ThCr2Si2-type Rh₂BaAs₂ in #139 | DFT (r2SCAN) | phonon contribution to the basal-plane electrical resistivity at 300 K 36.84 uOhm cm | e-ph resistivity at 300 K (I ∥ c) 43.80 uOhm cm | λe-ph 0.517 | conduction-electron mean free path at 300 K 4.083 nm
magnesium platinum phosphide MgPt₅P in #123 | DFT-PBEsol | phonon contribution to the basal-plane electrical resistivity at 300 K 14.85 uOhm cm | e-ph resistivity at 300 K (I ∥ c) 14.87 uOhm cm | λe-ph 0.237 | conduction-electron mean free path at 300 K 12.11 nm
Zr-Ga-Al compound ZrGaAl₂ in #139 | DFT (r2SCAN) | phonon contribution to the basal-plane electrical resistivity at 300 K 11.26 uOhm cm | e-ph resistivity at 300 K (I ∥ c) 12.93 uOhm cm | λe-ph 0.252 | conduction-electron mean free path at 300 K 13.96 nm
Ba-Ca-Cu-Ga compound BaCaCuGa in #160 | DFT (r2SCAN) | phonon contribution to the basal-plane electrical resistivity at 300 K 56.16 uOhm cm | e-ph resistivity at 300 K (I ∥ c) 76.36 uOhm cm | λe-ph 0.414 | conduction-electron mean free path at 300 K 5.500 nm
Y-Mg-Al compound Y₃Mg₂Al in #123 | DFT (r2SCAN) | phonon contribution to the basal-plane electrical resistivity at 300 K 55.68 uOhm cm | e-ph resistivity at 300 K (I ∥ c) 60.58 uOhm cm | λe-ph 0.413 | conduction-electron mean free path at 300 K 3.875 nm
Hf-Nb-Cu compound HfNbCu in #129 | DFT (r2SCAN) | phonon contribution to the basal-plane electrical resistivity at 300 K 20.77 uOhm cm | e-ph resistivity at 300 K (I ∥ c) 55.74 uOhm cm | λe-ph 0.687 | conduction-electron mean free path at 300 K 3.725 nm
hafnium niobium nitride HfNbN₂ in #187, 3 + 3 superlattice | DFT (r2SCAN) | phonon contribution to the basal-plane electrical resistivity at 300 K 58.28 uOhm cm | e-ph resistivity at 300 K (I ∥ c) 86.62 uOhm cm | λe-ph 0.458 | conduction-electron mean free path at 300 K 5.457 nm
BaLuCu2Ge2 in P-3m1 | DFT (r2SCAN) | phonon contribution to the basal-plane electrical resistivity at 300 K 40.42 uOhm cm | e-ph resistivity at 300 K (I ∥ c) 118.1 uOhm cm | λe-ph 0.701 | conduction-electron mean free path at 300 K 7.634 nm
Ta3Mo in P4/nmm | DFT (r2SCAN) | phonon contribution to the basal-plane electrical resistivity at 300 K 14.09 uOhm cm | e-ph resistivity at 300 K (I ∥ c) 24.54 uOhm cm | λe-ph 0.824 | conduction-electron mean free path at 300 K 4.471 nm
ZnTi₄C₂Sb in #187, on the lattice of Ti4AuC2Sb | DFT-PBEsol | phonon contribution to the basal-plane electrical resistivity at 300 K 23.66 uOhm cm | e-ph resistivity at 300 K (I ∥ c) 153.9 uOhm cm | λe-ph 0.431 | conduction-electron mean free path at 300 K 5.075 nm
titanium niobium tin carbide TiNbSnC in #164 | DFT (r2SCAN) | phonon contribution to the basal-plane electrical resistivity at 300 K 15.94 uOhm cm | e-ph resistivity at 300 K (I ∥ c) 83.04 uOhm cm | λe-ph 0.438 | conduction-electron mean free path at 300 K 6.289 nm
Ba-Rh-Al compound BaRhAl₆ in #123 | DFT (r2SCAN) | phonon contribution to the basal-plane electrical resistivity at 300 K 13.60 uOhm cm | e-ph resistivity at 300 K (I ∥ c) 35.70 uOhm cm | λe-ph 0.366 | conduction-electron mean free path at 300 K 9.307 nm
tetragonal MoB | DFT-PBEsol | phonon contribution to the basal-plane electrical resistivity at 300 K 12.09 uOhm cm | e-ph resistivity at 300 K (I ∥ c) 16.00 uOhm cm | λe-ph 0.382 | conduction-electron mean free path at 300 K 8.422 nm; vs expt.: resistivity 45 μΩ cm (α, 298 K), resistivity 45 μΩ cm (α, tetragonal)
Sr-Mg-Ni-Ga compound SrMgNiGa in #160 | DFT (r2SCAN) | phonon contribution to the basal-plane electrical resistivity at 300 K 14.33 uOhm cm | e-ph resistivity at 300 K (I ∥ c) 87.72 uOhm cm | λe-ph 0.337 | conduction-electron mean free path at 300 K 8.184 nm
Ta₃VCN₃ in #156, on the lattice of VW3CN3 | DFT (r2SCAN) | phonon contribution to the basal-plane electrical resistivity at 300 K 18.93 uOhm cm | e-ph resistivity at 300 K (I ∥ c) 192.4 uOhm cm | λe-ph 0.288 | conduction-electron mean free path at 300 K 6.795 nm
Mg-Ru-Al compound MgRu₂Al₃ in #123 | DFT (r2SCAN) | phonon contribution to the basal-plane electrical resistivity at 300 K 6.900 uOhm cm | e-ph resistivity at 300 K (I ∥ c) 13.89 uOhm cm | λe-ph 0.155 | conduction-electron mean free path at 300 K 23.85 nm
Ba-Pt-Ni compound BaPt₂Ni in #166, on the lattice of BaIr2Ni | DFT (r2SCAN) | phonon contribution to the basal-plane electrical resistivity at 300 K 11.30 uOhm cm | e-ph resistivity at 300 K (I ∥ c) 156.2 uOhm cm | λe-ph 0.376 | conduction-electron mean free path at 300 K 7.279 nm
Zn-Cu compound ZnCu₅ in #123 | DFT-PBEsol | phonon contribution to the basal-plane electrical resistivity at 300 K 2.619 uOhm cm | e-ph resistivity at 300 K (I ∥ c) 2.639 uOhm cm | λe-ph 0.158 | conduction-electron mean free path at 300 K 30.09 nm
Ta2Ru in P4/mmm | DFT (r2SCAN) | phonon contribution to the basal-plane electrical resistivity at 300 K 41.21 uOhm cm | e-ph resistivity at 300 K (I ∥ c) 89.81 uOhm cm | λe-ph 0.708 | conduction-electron mean free path at 300 K 3.490 nm
Ta-W compound Ta₃W₅ in #123 | DFT (r2SCAN) | phonon contribution to the basal-plane electrical resistivity at 300 K 4.393 uOhm cm | e-ph resistivity at 300 K (I ∥ c) 7.123 uOhm cm | λe-ph 0.199 | conduction-electron mean free path at 300 K 20.83 nm
Li-Cu-In compound LiCu₆In in #187 | DFT (r2SCAN) | phonon contribution to the basal-plane electrical resistivity at 300 K 6.377 uOhm cm | e-ph resistivity at 300 K (I ∥ c) 4.646 uOhm cm | λe-ph 0.233 | conduction-electron mean free path at 300 K 20.54 nm
Sc4SiGeS2 in I-4m2, on the lattice of Y4SiGeS2 | DFT-PBEsol (remark: doubtful) | phonon contribution to the basal-plane electrical resistivity at 300 K 62.27 uOhm cm | e-ph resistivity at 300 K (I ∥ c) 55.02 uOhm cm | λe-ph 0.228 | conduction-electron mean free path at 300 K 8.885 nm
platinum boride PtB in #141, on the lattice of NiB | DFT (r2SCAN) | phonon contribution to the basal-plane electrical resistivity at 300 K 12.08 uOhm cm | e-ph resistivity at 300 K (I ∥ c) 29.03 uOhm cm | λe-ph 0.517 | conduction-electron mean free path at 300 K 7.672 nm
γ-Nb₄N₃ in #139 | DFT (r2SCAN) (remark: doubtful) | phonon contribution to the basal-plane electrical resistivity at 300 K 33.74 uOhm cm | e-ph resistivity at 300 K (I ∥ c) 42.09 uOhm cm | λe-ph 0.898 | conduction-electron mean free path at 300 K 3.349 nm; vs expt.: NbN0.75 (alloy): resistivity 109 μΩ cm (300 K)